Calculated properties

crystal; space group; functional; N(E_F) [per eV per atom]
monoclinic In₂Pd₂La; P2₁/m, no. 11; r2SCAN meta-GGA; 0.51
monoclinic Au₂Pd₆Hf; C2/m, no. 12; r2SCAN meta-GGA; 0.33
tetragonal GaZnZr₂; P4/mmm, no. 123; r2SCAN meta-GGA; 0.77
orthorhombic PtPdNiMn; Pmmm, no. 47; r2SCAN meta-GGA; 0.56
monoclinic Sn₃AuSr₂; Cm, no. 8; r2SCAN meta-GGA; 0.51
hexagonal Mo₃TlSe₃; P6₃/m, no. 176; r2SCAN meta-GGA; 0.017
orthorhombic Ni₂La₃Si₂; Immm, no. 71; r2SCAN meta-GGA; 0.79
hexagonal GaAu₂Y; P6₃/mmc, no. 194; r2SCAN meta-GGA; 0.47
orthorhombic Ga₂NiPr; Cmmm, no. 65; r2SCAN meta-GGA; 0.59
tetragonal In₅RhPa; P4/mmm, no. 123; r2SCAN meta-GGA; 0.59
trigonal U₂N₂S; P3̄m1, no. 164; r2SCAN meta-GGA; 0.81
tetragonal RhCo₄; I4/m, no. 87; r2SCAN meta-GGA; 0.75
tetragonal Bi₄Pt₃PdSr₂; P4̄m2, no. 115; r2SCAN+rVV10; 0.49
rhombohedral Ni₄LaGe₂; R3̄m, no. 166; r2SCAN meta-GGA; 0.79
orthorhombic AlNbTa₆; Cmmm, no. 65; r2SCAN meta-GGA; 1.02
Ti5Nb; Cmmm; r2SCAN meta-GGA; 1.25
orthorhombic RhSrAs₂; Imm2, no. 44; r2SCAN meta-GGA; 0.52
orthorhombic Ga₂Ag₁₀Sr; Fmmm, no. 69; r2SCAN meta-GGA; 0.29
monoclinic AgICl; C2/m, no. 12; r2SCAN+rVV10; 0.16
trigonal In₂Ni₄Mg₃; P3̄m1, no. 164; r2SCAN meta-GGA; 0.53
tetragonal Mn₂NbHf; P4/mmm, no. 123; r2SCAN meta-GGA; 0.52
hexagonal Ga₃IrRh₂Hf₃; P6̄2m, no. 189; r2SCAN meta-GGA; 0.40
hexagonal Zn₃Au₂RhY₃; P6̄2m, no. 189; r2SCAN meta-GGA; 0.77
tetragonal Al₆CuBa; P4/mmm, no. 123; r2SCAN meta-GGA; 0.29